Calculated properties

trinickel silicide (space group P6_3/mmc) by r2SCAN => lattice constant a 4.934 Å, lattice constant c 3.954 Å
SrAu2ZnSn (space group I-4m2) by r2SCAN => lattice constant a 4.435 Å, lattice constant c 11.79 Å
Au4Ba8Rh (space group R-3m) by r2SCAN => lattice constant a 9.330 Å, lattice constant c 22.61 Å
AlGa5InP7 (space group Imm2) by PBEsol => lattice constant a 3.890 Å, lattice constant b 3.890 Å, lattice constant c 38.62 Å
AlK2LiP2 (space group Ibam), Cd dopant on a Li site (Cd_Li), on 1 of 4 sublattice sites by r2SCAN => lattice constant a 6.261 Å, lattice constant b 14.74 Å, lattice constant c 6.142 Å, mean distance from the doped site to its 4 nearest neighbours 2.718 Å, change in volume per atom 2.714 %
InGa4P3As2 (space group I-4m2) by r2SCAN => lattice constant a 3.966 Å, lattice constant c 28.29 Å
Sr2ScPt4Zn3 (space group C222), Al substituting for Zn (5-fold site), 1 in 9 by r2SCAN => lattice constant a 5.993 Å, lattice constant b 5.999 Å, lattice constant c 11.21 Å, mean distance from the doped site to its 5 nearest neighbours 2.503 Å, change in volume per atom -0.054 %
Y4Rh3Pd (space group P4/mmm), Pt substituting for Rh (site 3 of 3), 1 in 12 by r2SCAN => lattice constant a 4.854 Å, lattice constant c 6.914 Å, mean distance from the doped site to its 8 nearest neighbours 2.978 Å, change in volume per atom 0.381 %
Pb8Se3Te5 (space group P2/m) by r2SCAN => lattice constant a 9.044 Å, lattice constant b 6.435 Å, lattice constant c 10.09 Å
SSe3TaW (space group P3m1), Sc dopant on a W site (Sc_W) (next to 6 Se), on 1 of 6 sublattice sites by r²SCAN+D3(BJ) => lattice constant a 3.379 Å, lattice constant c 25.52 Å, mean distance from the doped site to its 6 nearest neighbours 2.647 Å, change in volume per atom 1.960 %
SbP (space group P-1) by r²SCAN+D3(BJ) => lattice constant a 3.192 Å, lattice constant b 5.598 Å, lattice constant c 6.108 Å, density 4.990 g/cm³, mean distance to the nearest neighbour 2.391 Å, mean spacing of the layers 5.398 Å
Li2O (space group Fm-3m) by r2SCAN => lattice constant a 4.572 Å [experimental value: a = 4.62 Å (fluorite, X-ray diffraction)]
BaO4Ru (space group P2_1/c), F dopant on an O site (F_O) (site 4 of 4), on 1 of 16 sublattice sites by HSE06 => lattice constant a 7.332 Å, lattice constant b 7.817 Å, lattice constant c 9.118 Å, mean distance from the doped site to its nearest neighbour 1.972 Å, change in volume per atom 0.161 %
Au3LiNa2 (space group P6_3/mmc), Mg dopant on a Na site (Mg_Na), on 1 of 12 sublattice sites by r2SCAN => lattice constant a 5.546 Å, lattice constant c 8.601 Å, mean distance from the doped site to its 16 nearest neighbours 3.207 Å, change in volume per atom -0.723 %
CuGaO8W2 (space group C2/c) by r2SCAN => lattice constant a 9.216 Å, lattice constant b 11.37 Å, lattice constant c 4.912 Å
PuRu2Si2 (space group I4/mmm), Ge dopant on a Si site (Ge_Si), on 1 of 10 sublattice sites by PBEsol => lattice constant a 4.104 Å, lattice constant c 9.725 Å, mean distance from the doped site to its 5 nearest neighbours 2.448 Å, change in volume per atom 0.626 %
BaGeSe4Sr (space group P2_1/m), Pb dopant on a Ge site (Pb_Ge), on 1 of 4 sublattice sites by r2SCAN => lattice constant a 7.183 Å, lattice constant b 7.150 Å, lattice constant c 8.858 Å, mean distance from the doped site to its 4 nearest neighbours 2.590 Å, change in volume per atom 2.184 %
Hf3N8TiZr4 (space group R-3m), Cl dopant on a N site (Cl_N) (next to 3 Hf and 3 Zr), on 1 of 16 sublattice sites by r2SCAN => lattice constant a 6.452 Å, lattice constant c 15.94 Å, mean distance from the doped site to its 6 nearest neighbours 2.502 Å, change in volume per atom 3.220 %
As2In7P5 (space group I-4m2), Pb dopant on an In site (Pb_In) (site 2 of 4), on 1 of 14 sublattice sites by r2SCAN => lattice constant a 4.242 Å, lattice constant c 41.98 Å, mean distance from the doped site to its 4 nearest neighbours 2.742 Å, change in volume per atom 1.776 %
Al4Mo (space group Cm), Zn dopant on an Al site (Zn_Al) (site 1 of 7), on 1 of 24 sublattice sites by r2SCAN => lattice constant a 5.247 Å, lattice constant b 17.68 Å, lattice constant c 5.185 Å, mean distance from the doped site to its 13 nearest neighbours 2.895 Å, change in volume per atom -0.048 %
pyrite-type tin dioxide (space group Pa-3), Mo dopant on a Sn site (Mo_Sn), dopant: Mo, 25% by r2SCAN => lattice constant a 5.084 Å, mean distance from the doped site to its 6 nearest neighbours 2.044 Å, change in volume per atom -0.998 %
Cl6GeMnTl2 (space group R-3) by r2SCAN (remark: not the ground state) => lattice constant a 7.260 Å, lattice constant c 17.42 Å
Ge2MgO5 (space group C2/c) by r2SCAN => lattice constant a 7.168 Å, lattice constant b 8.182 Å, lattice constant c 6.975 Å
Rh5Ti (space group Cmmm) by r2SCAN => lattice constant a 3.803 Å, lattice constant b 11.50 Å, lattice constant c 3.813 Å, density 11.20 g/cm³, mean distance to the nearest neighbour 2.682 Å, shortest distance between two atoms 2.678 Å
Hg2STe2Zn (space group Cm), As dopant on a Te site (As_Te) (site 2 of 4), dopant: As, 8.33% by r2SCAN => lattice constant a 14.60 Å, lattice constant b 4.346 Å, lattice constant c 12.34 Å, mean distance from the doped site to its 4 nearest neighbours 2.533 Å, change in volume per atom -1.625 %
Mg5ZnO6 (space group R3) by r2SCAN => lattice constant a 5.670 Å, lattice constant c 15.25 Å
Se4TiZr (space group P2/m) by r²SCAN+D3(BJ) => lattice constant a 6.082 Å, lattice constant b 3.670 Å, lattice constant c 6.362 Å, density 5.320 g/cm³, mean distance to the nearest neighbour 2.590 Å, mean distance from Se to its 3 nearest neighbours 2.622 Å
Ge4Ni5Pd3 (space group Pm) by r2SCAN => lattice constant a 5.054 Å, lattice constant b 3.677 Å, lattice constant c 8.415 Å
GaGeIn7P7 (space group P1), intermediate pair by r2SCAN => lattice constant a 8.247 Å, lattice constant b 8.302 Å, lattice constant c 13.90 Å, shortest distance between the two Ge atoms 5.663 Å
AsHfP (space group P4/nmm) by r2SCAN => lattice constant a 3.621 Å, lattice constant c 7.987 Å
ruthenium dioxide (space group Pa-3), C dopant on an O site (C_O), on 1 of 16 sublattice sites by r2SCAN => lattice constant a 4.850 Å, mean distance from the doped site to its 3 nearest neighbours 1.942 Å, change in volume per atom 0.740 %
Al2LaO6Sr (space group P4/mmm) by r2SCAN => lattice constant a 3.795 Å, lattice constant c 7.580 Å, density 5.726 g/cm³, mean distance to the nearest neighbour 2.045 Å, mean distance from Sr to its 12 nearest neighbours 2.710 Å